{"compound": "tetragonal Al₅Fe₄", "space_group": "P4/m", "method": "r2SCAN", "bulk modulus [GPa]": 109}
{"compound": "orthorhombic In₆RhFe", "space_group": "Pmn2₁", "method": "PBEsol", "magnetic moment [μB per atom]": 0.12}
{"compound": "tetragonal Sn₄AuNb₂", "space_group": "P4/mbm", "method": "the learned potential PET-MAD, at its own relaxed structure and not DFT's", "volume in a learned potential, at its own relaxed structure [Å³ per atom]": 21.42, "formation energy in a learned potential, at its own relaxed structures [eV per atom]": -0.032, "energy above rivals in a learned potential, at its own relaxed structures [meV per atom]": 105}
{"compound": "monoclinic CrScFeYN₄", "space_group": "Cm", "method": "r2SCAN", "calculated least direct gap [eV]": 0.99}
{"compound": "monoclinic CoY₄Si₂", "space_group": "Cm", "method": "r2SCAN", "remark": "the magnetic order is undecided", "magnetic moment [μB per atom]": 0.00}
{"compound": "monoclinic Ir₂SnO₇", "space_group": "P2₁/c", "method": "r²SCAN+rVV10", "largest atomic moment [μB]": 0.72, "magnetisation [T]": 0.00, "lead of parallel spins over the best other order [meV per magnetic atom]": -57}
{"compound": "orthorhombic Mg₃Cs₂Te₄", "space_group": "Ibam", "system": "gap: G0W0, wavelength: 589, thickness: 500", "method": "G0W0 from r²SCAN", "calculated band gap by G0W0 to which the spectrum is moved [eV]": 4.28}
{"compound": "cubic SnTiMn₂", "space_group": "Fm-3m", "system": "(311) face", "method": "r2SCAN", "surface energy [J/m²]": 1.49}
{"compound": "tetragonal RhMn₂H₄Br", "space_group": "P-4m2", "method": "a test of r²SCAN+rVV10's magnetic order (no splitting calculated)", "remark": "not an altermagnet", "mean altermagnetic splitting in HSE06 [eV]": 0.000}
{"compound": "orthorhombic SnGaCa₂N₃", "space_group": "Pnma", "method": "r2SCAN", "magnetic moment [μB per atom]": 0.00}
{"compound": "triclinic HfCuO₃", "space_group": "P-1", "method": "r2SCAN", "formation energy [eV per atom]": -2.48}
{"compound": "NaLi4Sc6Cr3O6(CO3)10", "space_group": "P-3", "method": "r2SCAN", "calculated band gap [eV]": 2.55}
{"compound": "chalcopyrite beryllium silicon nitride", "system": "temperature: 300", "method": "Boltzmann equation in r²SCAN", "mean lattice thermal conductivity at 300 K by the Boltzmann equation in r2SCAN [W/(m K)]": 179.26, "lattice thermal conductivity in its worst direction at 300 K by the Boltzmann equation in r2SCAN [W/(m K)]": 166.51, "ratio of the best direction's lattice thermal conductivity to the worst's at 300 K by the Boltzmann equation in r2SCAN": 1.23, "mean width of the phonons, as a share of their frequency, at 300 K by the Boltzmann equation in r2SCAN [%]": 0.15, "share of the lattice thermal conductivity that is tunnelling between modes at 300 K by the Boltzmann equation in r2SCAN [%]": 0.35}
{"compound": "monoclinic In₂B", "space_group": "P2₁/m", "method": "r2SCAN", "magnetic moment [μB per atom]": 0.00}
{"compound": "KHgSn", "space_group": "C2/m", "system": "(110) surface", "method": "r²SCAN+rVV10", "surface energy [J/m²]": 0.50}
{"compound": "ferrosilite (ferrous metasilicate)", "space_group": "Pbca", "method": "r²SCAN+U", "magnetic moment [μB per atom]": 0.00}